According to r²SCAN, MgZn$_5$Se$_4$Te$_2$ in P31m, No. 157 has a volume of 25 Å^3/atom. At the GGA-PBEsol level, CaPd$_2$Ga$_3$ in P6/mmm, No. 191 shows a volume of 17 Å^3/atom. According to r²SCAN, In$_2$PbBr$_6$ in R3, No. 146 has a theoretical band-gap energy of 2.3 eV. According to r²SCAN, Mg$_3$SnS$_2$Te$_2$ in P3m1, No. 156 (at 6 GPa) has a volume of 26 Å^3/atom. At the HSE level, Co$_2$NiAl in P4/mmm, No. 123 shows a volume of 12 Å^3/atom. According to GGA-PBEsol, Ba$_2$AgO$_3$ in Immm, No. 71 has a heat of formation of -1.9 eV atom⁻¹. According to r²SCAN, GeSi$_{10}$C in P3m1, No. 156 (-2% biaxial strain in the (0001) plane) has an a of 3.676 Å, a lattice constant c of 18.60 Å, a density ρ of 2.788 g/cm³, an average distance from each atom to its closest neighbor of 2.224 Å, a minimum first-shell coordination distance d$_{min}$ of C of 1.912 Å and a d$_{max}$ from C to its first coordination shell of 1.912 Å. According to GGA-PBEsol, WN in P6$_3$mc, No. 186 has a N(E) within ~0.2 eV of E$_F$ of 0.685 states/eV per atom, an average band velocity magnitude at E$_F$ of 3.985 10⁵ m/s, a direction-averaged ω$_p$ of 5.467 eV, an unscreened plasma energy in the basal plane of 4.806 eV, an intraband plasma energy for polarisation parallel to the c axis of 6.593 eV and a directionally averaged resistivity–mean free path product of 7.834 10⁻¹⁶ Ω m². At the r²SCAN level, Zr$_2$N in R-3m, No. 166 shows a heat of formation of -1.3 eV atom⁻¹. At the vdW-DF-cx level, SrCr$_2$C$_2$ in I4/mmm, No. 139 (-0.5% biaxial strain in the (001) plane) shows a N(E) within ~0.2 eV of E$_F$ of 0.890 states/eV per atom, a spin polarization near the Fermi level of -3.42 %, a maximum spin magnetic moment on a single atom of 0.345 μB, a strain energy of -0.075 meV per atom and an average in-plane normal stress (+ tensile, − compressive) of -0.874 GPa. At the r²SCAN level, SrBrCl in F-43m shows a density ρ of 3.597 g/cm³, an average distance from each atom to its closest neighbor of 3.122 Å, an average distance from Cl to its 4 nearest neighbors of 3.122 Å and an average distance from Br to its 4 nearest neighbors of 3.122 Å. According to r²SCAN, HfNb$_3$CN$_3$ in P3m1, No. 156 (on the lattice of HfZr3CN3) has a phonon-limited in-plane resistivity ρ$_{ab}$ at 300 K of 77.81 μΩ·cm, an e-ph resistivity at 300 K (I ∥ c) of 47.84 μΩ·cm, an electron-phonon mass enhancement parameter λ of 0.631 and an electron mean free path λ (300 K) of 3.257 nm. At the GGA-PBEsol level, CsCdHgGaSe$_4$ in C2, No. 5 shows a m$_h$* (harmonic average over directions) of 1.002 m_0 and a highest Gamma-point phonon wavenumber of the calculated cell of 251.6 1/cm. According to GGA-PBEsol, MgCa2F6 in P-31m (-3% uniaxial strain along [0001]) (remark: without LO-TO splitting) has a maximum zone-center phonon frequency (no LO-TO splitting) of 429 1/cm. At the LMBJ level, ZnAl$_2$O$_4$ in Cmcm, No. 63 shows a theoretical minimum direct band gap of 5.705 eV. According to PBEsol+DMFT, ZrRuGa in Imma, No. 74 has a max. long-lived d moment (PM state) of 0.176 μB, a maximum short-time (τ = 0) d-shell moment of 1.521 μB and a quasiparticle mass enhancement of 1.126.